Computed values

| crystal | symmetry | case | method | lattice parameter c [angstrom] | density [g/cc] | mean distance to the closest neighbouring atom [angstrom] | shortest bond length from Ir to its first coordination sphere [angstrom] | longest Ir–neighbour distance in the first coordination sphere [angstrom] | ε_⊥ (normal to the (10-10) plane) [%] |
|---|---|---|---|---|---|---|---|---|---|
| RuIr | P-6m2, hexagonal | +1% biaxial strain parallel to (10-10) | GGA-PBEsol | 4.350 | 17.56 | 2.675 | 2.675 | 2.735 | -0.612 |